At the PET-OMAD-S (machine-learned potential) level, a (101)-oriented CuAl2-type Zr$_2$Ni surface (8.2-Å-thick slab) shows an E$_{surf}$ of 1.81 J m⁻².